Q: What does rev-vdW-DF2//r2SCAN+rVV10 give for initially bare α-Al2O3(1-102), after replacing 0.8 O per nm² by 2 Br each (1.22 nm² cell)?
A: The vacuum level shift relative to the unmodified surface, referenced to the electrostatic potential deep in the slab is 0.84 eV.

Q: What does optB86b-vdW give for a bilayer of GaSe-type GaInSe2 (Se-Ga-In-Se from the bottom) in AbbA CaaC stacking (stacking order: bottom → top, anions: uppercase) (remark: not checked against measurements)?
A: The calculated Eg is 1.00 eV.

Task: estimate the r2SCAN+rVV10 result for the reaction Zn-O + HCl → Zn-Cl + H-O of one molecule with one Zn-O bond in amorphous phase of ZnSnO3 (at one 2 Å bond picked for a low transition state and for a low product, with the attacked Zn bonded to 4 O, and the leaving O to 1 Zn and 2 Sn at angles of 102° and 117° to the bond) (remark: this method missed its lab check on reaction energies; a learned potential made the glass; other bonds change too; the search is unsure in glasses with a metal; the molecule falls apart with no barrier; includes a lasting rearrangement of the glass).
Answer: Gibbs free energy of reaction at 25 °C with each gas at 1 bar 0.00 eV, Gibbs free energy of reaction at 400 °C with each gas at 1 bar 0.60 eV and Gibbs free energy of reaction at 900 °C with each gas at 1 bar 1.38 eV

Q: What does HSE06-D3(BJ)//r2SCAN+rVV10 with a CCSD(T) cluster correction give for the reaction Si-O-H* + SiMe3(NMe2) → Si-O-SiMe3* + HNMe2 (next cycle's ligand exchange; following O-H* + SiCl4 → O-SiCl3* + HCl and then O-SiCl3* + H2O → O-SiCl2(OH)* + HCl and then O-SiCl2(OH)* + H2O → O-SiCl(OH)2* + HCl and then O-SiCl(OH)2* + H2O → O-Si(OH)3* + HCl; the grafted Si is bonded to one O of the surface) on (101)-oriented alpha-cristobalite SiO2 with a silanol number of 4.9 OH/nm2 (all single silanols) (computational cell spanning 1.63 nm^2) (remark: not checked against measurements)?
A: The pre-reaction adsorption energy (negative = energetically favorable) is -1.00 eV, the reaction energy from separated reactants to separated products is -1.03 eV, the energy change on going from infinitely separated reactants to surface-bound products, before any desorb is -1.35 eV and the gaseous product desorption energy is 0.32 eV.